Simulation summary

Task: estimate the DFT (PBEsol) result for interstitial Ca (Ca_i) in germanium-I (minimum-energy geometry along the jump path) (remark: the same calculation in r2SCAN missed its lab check).
Answer: relaxation volume (charge +2, Fermi level at the valence band top) 29.2 Å³ and relaxation volume (charge +2, Fermi level at the conduction band bottom) 43.4 Å³

Q: What does DD-r2SCAN give for interstitial P (P_i) in 4H-silicon carbide (minimum-energy geometry along the jump path) (remark: a rival form or path lies close; not checked against measurements)?
A: The relaxation volume (charge -1, Fermi level at the valence band top) is 23.1 Å³ and the relaxation volume (charge -1, Fermi level at the conduction band bottom) is 22.6 Å³.

Q: What does r2SCAN meta-GGA give for interstitial Cl in HfSi (space group Pnma)?
A: The relaxation volume (192-site supercell) is 22.3 Å³, the distance from the defect atom to the nearest Hf atom is 2.36 Å and the Bader charge of the Cl defect atom is -1.08 e.

Q: What does HSE06 hybrid DFT give for a defect pair of Si replacing Hf and a native O interstitial (Si_Hf–O_i) in m-hafnia (global-minimum configuration found for each charge state) (remark: not checked against measurements)?
A: The relaxation volume (charge +1, Fermi level at the valence band top) is 0.2 Å³ and the relaxation volume (charge +1, Fermi level at the conduction band bottom) is 0.3 Å³.

Q: What does DD-r2SCAN give for N on Si's site next to interstitial O in diamond cubic Si (space group Fd-3m) (in its lowest form at each charge)?
A: The relaxation volume (charge -1, Fermi level at the valence band top) is -9.9 Å³, the relaxation volume (charge -1, Fermi level at the conduction band bottom) is -7.2 Å³, the slope of the formation energy with tensile biaxial strain in the (001) plane (charge -1, Fermi level at the valence band top, minimum over orientations) is 71 meV/%, the slope of the formation energy with tensile biaxial strain in the (001) plane (charge -1, Fermi level at the valence band top, maximum over orientations) is 88 meV/%, the slope of the formation energy with tensile strain under uniaxial stress along [110] (charge -1, Fermi level at the valence band top, minimum over orientations) is -95 meV/% and the slope of the formation energy with tensile strain under uniaxial stress along [110] (charge -1, Fermi level at the valence band top, maximum over orientations) is 163 meV/%.

Q: What does DD-r2SCAN give for Si replacing P (SiP) in cubic indium phosphide (space group F-43m, cubic) (global-minimum configuration found for each charge state)?
A: The relaxation volume (charge 0) is 4.9 Å³, the slope of the formation energy with tensile biaxial strain in the (001) plane (charge 0) is -20 meV/%, the slope of the formation energy with tensile strain under uniaxial stress along [110] (charge 0, minimum over orientations) is -28 meV/% and the slope of the formation energy with tensile strain under uniaxial stress along [110] (charge 0, maximum over orientations) is 8 meV/%.

Task: estimate the r2SCAN meta-GGA result for Mo replacing Ru (MoRu) in RuAl (ruthenium aluminide) (space group Pm-3m, cubic).
Answer: relaxation volume (216-site supercell) 4.8 Å³, distance from the defect atom to the nearest Ru atom 2.65 Å, displacement of the Mo defect atom from the center of its site 0.19 Å and Bader charge of the Mo defect atom -0.12 e

Task: estimate the HSE06 hybrid DFT result for a defect pair of N replacing O and Si replacing Ga (NO–SiGa) in InGaZnO4 (IGZO) (space group P2/m, monoclinic) (cation-ordered structure, lowest-energy configuration for each charge state) (remark: not checked against measurements).
Answer: relaxation volume (charge 0) -2.5 Å³, slope of the formation energy with tensile biaxial strain in the (001) plane (charge 0) 95 meV/% and slope of the formation energy with tensile strain under uniaxial stress along [100] (charge 0) 14 meV/%

Task: estimate the DD-r2SCAN result for Hf replacing Mg (HfMg) in B1 magnesium oxide (global-minimum configuration found for each charge state) (remark: not checked against measurements).
Answer: relaxation volume (charge 0) 9.7 Å³

Task: estimate the HSE06 hybrid DFT result for Si on In's site in CuAu-I ordered InGaAs2 (space group P-4m2) (an ordered alloy, in its lowest form at each charge) (remark: not checked against measurements).
Answer: relaxation volume (charge +1, Fermi level at the valence band top) -13.6 Å³, relaxation volume (charge +1, Fermi level at the conduction band bottom) 3.1 Å³, slope of the formation energy with tensile biaxial strain in the (001) plane (charge +1, Fermi level at the valence band top) 6 meV/% and slope of the formation energy with tensile strain under uniaxial stress along [100] of the tetragonal cell (charge +1, Fermi level at the valence band top) 3 meV/%

Task: estimate the r2SCAN meta-GGA result for a substitutional W impurity (WTi) in hcp titanium (remark: the same calculation in PBEsol missed its lab check).
Answer: relaxation volume -2.2 Å³, slope of the formation energy with tensile biaxial strain in the (001) plane 28 meV/%, slope of the formation energy with tensile strain under uniaxial stress along [100] (minimum over orientations) -24 meV/% and slope of the formation energy with tensile strain under uniaxial stress along [100] (maximum over orientations) 25 meV/%

Task: estimate the r2SCAN meta-GGA result for interstitial Mg (Mg_i) in monoclinic zirconium dioxide (minimum-energy geometry along the jump path) (remark: a rival form or path lies close; not checked against measurements).
Answer: relaxation volume (charge +2, Fermi level at the valence band top) 7.1 Å³ and relaxation volume (charge +2, Fermi level at the conduction band bottom) 7.3 Å³

Task: estimate the DD-r2SCAN result for P replacing N (PN) in 2H-aluminum nitride (global-minimum configuration found for each charge state) (remark: not checked against measurements).
Answer: relaxation volume (charge +2, Fermi level at the valence band top) 13.7 Å³, relaxation volume (charge +2, Fermi level at the conduction band bottom) 27.7 Å³, slope of the formation energy with tensile biaxial strain in the (001) plane (charge +2, Fermi level at the valence band top) -191 meV/%, slope of the formation energy with tensile strain under uniaxial stress along [100] (charge +2, Fermi level at the valence band top, minimum over orientations) -100 meV/% and slope of the formation energy with tensile strain under uniaxial stress along [100] (charge +2, Fermi level at the valence band top, maximum over orientations) -52 meV/%

Q: What does r2SCAN meta-GGA give for a defect pair of Cu replacing Zn and the Zn vacancy (CuZn–VZn) in wurtzite zinc oxide (minimum-energy geometry along the jump path) (remark: a rival form or path lies close; not checked against measurements)?
A: The relaxation volume (charge -2, Fermi level at the valence band top) is -0.5 Å³ and the relaxation volume (charge -2, Fermi level at the conduction band bottom) is -3.8 Å³.

Q: What does HSE06 hybrid DFT give for a defect pair of P replacing N and interstitial F (P_N–F_i) in wurtzite gallium nitride (space group P6_3mc, hexagonal) (global-minimum configuration found for each charge state) (remark: not checked against measurements)?
A: The relaxation volume (charge +3, Fermi level at the valence band top) is 26.6 Å³, the relaxation volume (charge +3, Fermi level at the conduction band bottom) is 44.9 Å³, the slope of the formation energy with tensile biaxial strain in the (001) plane (charge +3, Fermi level at the valence band top) is -657 meV/%, the slope of the formation energy with tensile strain under uniaxial stress along [100] (charge +3, Fermi level at the valence band top, minimum over orientations) is -295 meV/% and the slope of the formation energy with tensile strain under uniaxial stress along [100] (charge +3, Fermi level at the valence band top, maximum over orientations) is -186 meV/%.

Task: estimate the DD-r2SCAN result for a defect pair of an O-on-N antisite defect and the Si vacancy (ON–VSi) in sinoite (disilicon dinitride oxide) (global-minimum configuration found for each charge state) (remark: not checked against measurements).
Answer: relaxation volume (charge -1, Fermi level at the valence band top) -9.6 Å³, relaxation volume (charge -1, Fermi level at the conduction band bottom) -19.7 Å³, slope of the formation energy with tensile biaxial strain in the (001) plane (charge -1, Fermi level at the valence band top) 9 meV/% and slope of the formation energy with tensile strain under uniaxial stress along [100] (charge -1, Fermi level at the valence band top) -40 meV/%

Task: estimate the r2SCAN meta-GGA result for interstitial N (N_i) in HfZrO4 (HZO) (space group Pc, monoclinic) (ordered phase of the alloy, lowest-energy point on the hopping path) (remark: a rival form or path lies close; not checked against measurements).
Answer: relaxation volume (charge -3, Fermi level at the valence band top) 10.3 Å³ and relaxation volume (charge -3, Fermi level at the conduction band bottom) 4.0 Å³

Q: What does r2SCAN meta-GGA give for interstitial Mg in bixbyite In2O3 (space group Ia-3) (in the lowest form on its migration path) (remark: not checked against measurements)?
A: The relaxation volume (charge +2, Fermi level at the valence band top) is 7.5 Å³ and the relaxation volume (charge +2, Fermi level at the conduction band bottom) is 18.3 Å³.

Q: What does r2SCAN meta-GGA give for a native Sc interstitial (Sc_i) in Al2Sc intermetallic (space group Fd-3m, cubic) (Sc-Sc dumbbell on the Sc site, approximately along ⟨1-10⟩)?
A: The relaxation volume (96-site supercell) is 25.5 Å³ and the magnetic moment of the interstitial Sc atom is 0.27 μB.

Q: What does r2SCAN meta-GGA give for interstitial Al in Os2Al3 (space group I4/mmm) (remark: a host atom left its site as it relaxed)?
A: The relaxation volume (245-site supercell) is 24.5 Å³ and the distance from the defect atom to the nearest Al atom is 2.26 Å.

Q: What does r2SCAN meta-GGA give for interstitial H (H_i) in diamond (carbon) (global-minimum configuration found for each charge state)?
A: The relaxation volume (charge -1, Fermi level at the valence band top) is 5.5 Å³, the relaxation volume (charge -1, Fermi level at the conduction band bottom) is 4.6 Å³, the slope of the formation energy with tensile biaxial strain in the (001) plane (charge -1, Fermi level at the valence band top) is -274 meV/%, the slope of the formation energy with tensile strain under uniaxial stress along [110] (charge -1, Fermi level at the valence band top, minimum over orientations) is -268 meV/% and the slope of the formation energy with tensile strain under uniaxial stress along [110] (charge -1, Fermi level at the valence band top, maximum over orientations) is -3 meV/%.

Task: estimate the HSE06 hybrid DFT result for Mn replacing Si (MnSi) in beta-silicon nitride (global-minimum configuration found for each charge state) (remark: not checked against measurements).
Answer: relaxation volume (charge -1, Fermi level at the valence band top) 7.6 Å³ and relaxation volume (charge -1, Fermi level at the conduction band bottom) 5.4 Å³

Q: What does DFT (PBEsol) give for interstitial C (C_i) in Rh (rhodium metal) (space group Fm-3m, cubic) (minimum-energy geometry along the jump path) (remark: this method missed its lab check)?
A: The relaxation volume is 7.9 Å³.

Task: estimate the r2SCAN meta-GGA result for an Al-on-Zr antisite defect (AlZr) in Zr3Al intermetallic (space group Pm-3m, cubic).
Answer: relaxation volume (216-site supercell) -6.4 Å³, distance from the defect atom to the nearest Zr atom 3.03 Å and Bader charge of the Al defect atom -0.66 e